First-principles data

At the r2SCAN-D4//ωB97X-D3(BJ) level, SiH2I2 + Si2H6 → SiH3SiH2I + SiH3I (silylation, gas phase) (remark: not checked against measurements) shows a H(products) − H(reactants) at 298 K of -1.8 kJ mol⁻¹.
At the CCSD(T)//PBE0-D3(BJ) level, the gas-phase reaction AlH(CH3)Br → AlH(CH3) + Br (remark: not checked against measurements) shows a 298 K enthalpy of reaction of 438.8 kJ mol⁻¹.
At the ωB97M-V//ωB97X-D3(BJ) level, vapor-phase SiCl2 insertion into a bond of ZrCl4 producing Zr(SiCl3)Cl3 (remark: this method missed its lab check on transition metals' reaction enthalpies; the bond is only partly broken in the product) shows a H(products) − H(reactants) at 298 K of -36.2 kJ mol⁻¹, a Gibbs free energy of the products relative to the reactants at 100 °C and 1 bar of 23.2 kJ mol⁻¹, a Gibbs free energy of the products relative to the reactants at 200 °C and 1 bar of 40.0 kJ mol⁻¹, a Gibbs free energy of the products relative to the reactants at 300 °C and 1 bar of 56.8 kJ mol⁻¹ and a Gibbs free energy of the products relative to the reactants at 400 °C and 1 bar of 73.6 kJ mol⁻¹.
According to CCSD(T)//ωB97X-D3(BJ), the gas-phase ligand exchange MoOF4 + Si2H6 → MoH(O)F3 + SiH3SiH2F (remark: not checked against measurements) has a H(products) − H(reactants) at 298 K of -9.4 kJ mol⁻¹.
At the r2SCAN-D4//ωB97X-D3(BJ) level, the reaction of Zn(CH3)2 with HI to form Zn(CH3)I and CH4 in the gas phase shows a H(products) − H(reactants) at 298 K of -176.5 kJ mol⁻¹.
At the ωB97M-V//PBE0-D3(BJ) level, the gas-phase reaction HMe-amd → CH3NHC(CH3)N + CH3 (HMe-amd: N,N'-dimethylacetamidine) shows a 298 K enthalpy of reaction of 323.8 kJ mol⁻¹.
According to r2SCAN-D4//ωB97X-D3(BJ), the gas-phase oxidative addition Mo(CH2CHCH2)Cp(CO) + H2O → MoH(CH2CHCH2)Cp(OH)(CO) (remark: the same calculation in ωB97M-V missed its lab check on transition metals' reaction enthalpies) has a H(products) − H(reactants) at 298 K of -56.5 kJ mol⁻¹.
According to PBE0-D3(BJ)//ωB97X-D3(BJ), the gas-phase oxidative addition IrCp(CO) + Si2H6 → Ir(SiH3)2Cp(CO) (remark: the same calculation in ωB97M-V missed its lab check on transition metals' reaction enthalpies; strong spin-orbit coupling is left out) has a H(products) − H(reactants) at 298 K of -344.9 kJ mol⁻¹.
At the ωB97M(2)//PBE0-D3(BJ) level, the gas-phase reaction V(NEt2)4 → V(NHEt)(NEt2)3 + C2H4 (remark: not checked against measurements) shows a molar enthalpy of reaction, Δ_rH_m, at 298 K of 79.9 kJ mol⁻¹.
At the PBE0-D3(BJ)//ωB97X-D3(BJ) level, the gas-phase ligand exchange SiCl(CH3)3 + AlCl3 → SiCl2(CH3)2 + Al(CH3)Cl2 (remark: not checked against measurements) shows a H(products) − H(reactants) at 298 K of 37.4 kJ mol⁻¹.
According to PBE0-D3(BJ)//ωB97X-D3(BJ), the gas-phase abstraction Ru(cymene)(chd) + OH → Ru(cyclo[C(C(CH3)2)CHCHC(CH3)CHCH])(chd) + H2O (chd: 1,3-cyclohexadiene, cymene: p-cymene) (remark: the same calculation in ωB97M-V missed its lab check on transition metals' reaction enthalpies) has a H(products) − H(reactants) at 298 K of -129.5 kJ mol⁻¹.
At the r2SCAN+rVV10//PBE0-D3(BJ) level, the gas-phase reaction Al(CH3CH(CH2)CH3)Cl2 → Al(CH3CH(CH2)CH3)Cl + Cl (remark: not checked against measurements) shows a 298 K enthalpy of reaction of 488.9 kJ mol⁻¹.
According to CCSD(T)//ωB97X-D3(BJ), the ligand-exchange pathway from SiH2Cl2 + Al(C2H5)3 to SiHCl2CH2CH3 + AlH(C2H5)2 in the gas phase (remark: not checked against measurements) has a H(products) − H(reactants) at 298 K of -22.7 kJ mol⁻¹.
At the ωB97M-V//ωB97X-D3(BJ) level, the addition CrO2Cl2(g) + NH3(g) → CrO(NH2)(OH)Cl2(g) (remark: not checked against measurements; a species has a lower, rearranged form) shows a H(products) − H(reactants) at 298 K of 86.9 kJ mol⁻¹, a Gibbs free energy of the products relative to the reactants at 100 °C and 1 bar of 140.0 kJ mol⁻¹, a Gibbs free energy of the products relative to the reactants at 200 °C and 1 bar of 154.2 kJ mol⁻¹, a Gibbs free energy of the products relative to the reactants at 300 °C and 1 bar of 168.1 kJ mol⁻¹ and a Gibbs free energy of the products relative to the reactants at 400 °C and 1 bar of 181.8 kJ mol⁻¹.
At the PW6B95-D3(BJ)//ωB97X-D3(BJ) level, the gas-phase reaction MoOCl4 + Si(OH)2(OSiH3)2 → MoO(OSi(OH)(OSiH3)2)Cl3 + HCl (second reactant: a molecular model of a geminal silanol; surface modeled: silica) (remark: not checked against measurements; the new group bends back onto the metal, which a surface may not allow) shows a H(products) − H(reactants) at 298 K of -41.5 kJ mol⁻¹.
At the optB88-vdW//PBE0-D3(BJ) level, the gas-phase reaction WO2F2 → WOF2 + O (remark: not checked against measurements) shows a 298 K enthalpy of reaction of 722.1 kJ mol⁻¹.
At the PBE0-D3(BJ)//ωB97X-D3(BJ) level, the gas-phase reaction WCl5 + SiF(OH)(OSiH3)2 → W(OSiF(OSiH3)2)Cl4 + HCl (second reactant: a molecular model of a silanol beside a fluoride; surface modeled: silica) (remark: not checked against measurements; strong spin-orbit coupling is left out) shows a H(products) − H(reactants) at 298 K of -39.2 kJ mol⁻¹.
According to PBE0-D3(BJ), the gas-phase reaction IrCl(CO)2 + SiH4 → IrH(CO)2 + SiH3Cl (remark: not checked against measurements) has a molar enthalpy of reaction, Δ_rH_m, at 298 K of 32.3 kJ mol⁻¹ and an entropy of reaction at 298 K and 1 bar of 23 J/(mol K).
At the RPBE//PBE0-D3(BJ) level, the gas-phase reaction Al(dmap)I2 → Al(CH3)I2 + CH3N(CH3)CH2CHO (dmap: 1-dimethylamino-2-propoxide) (remark: not checked against measurements) shows a 298 K enthalpy of reaction of 195.6 kJ mol⁻¹.
According to CCSD(T)//PBE0-D3(BJ), the gas-phase reaction Al(tBu)3 → AlH(tBu)2 + Me2C=CH2 (remark: not checked against measurements) has a molar enthalpy of reaction, Δ_rH_m, at 298 K of 80.3 kJ mol⁻¹.
At the CCSD(T)//ωB97X-D3(BJ) level, vapor-phase SiH2 insertion into a bond of MoF5 producing Mo(SiH2F)F4 (remark: the same calculation in ωB97M-V missed its lab check on transition metals' reaction enthalpies) shows a H(products) − H(reactants) at 298 K of -286.7 kJ mol⁻¹.
According to CCSD(T)//PBE0-D3(BJ), the gas-phase reaction Si(nBu)(OMe)3 → SiH(OMe)3 + C4H8 (C4H8: 1-butene) (remark: not checked against measurements) has a molar enthalpy of reaction, Δ_rH_m, at 298 K of 124.6 kJ mol⁻¹.
At the r2SCAN-D4//PBE0-D3(BJ) level, the gas-phase reaction Li(hfac) + H2O → Li(OH) + Hhfac (hfac: hexafluoroacetylacetonato) (remark: not checked against measurements) shows a molar enthalpy of reaction, Δ_rH_m, at 298 K of 183.0 kJ mol⁻¹.
At the ωB97M-V//PBE0-D3(BJ) level, the gas-phase reaction Zr(OtBu)4 + H2O → Zr(OH)(OtBu)3 + tBuOH (remark: not checked against measurements) shows a molar enthalpy of reaction, Δ_rH_m, at 298 K of 14.8 kJ mol⁻¹, a reaction Gibbs free energy at 298 K and 1 bar of 7 kJ mol⁻¹, a reaction Gibbs free energy at 500 K and 1 bar of -1 kJ mol⁻¹ and a reaction Gibbs free energy at 700 K and 1 bar of -9 kJ mol⁻¹.